We ran DFT-LDA on VRuPtAu (Pmmm) (remark: doubtful: it includes the strain energy of another functional's geometry) and found that its formation energy per atom is -0.06 eV atom⁻¹.
When Sc2SnSiO7 (Cm, #8) is calculated with DFT (r2SCAN), the formation energy per atom is -3.02 eV atom⁻¹.
We ran PET-MAD-S 1.6 (machine-learned potential) on the ruthenium nitride Ru2N (Pnnm, #58) and found that its formation energy per atom is 0.43 eV atom⁻¹.
When the lanthanum yttrium gallium silicide LaYGaSi (F-43m, #216) is calculated with DFT (PBEsol), the formation energy per atom is -0.55 eV atom⁻¹.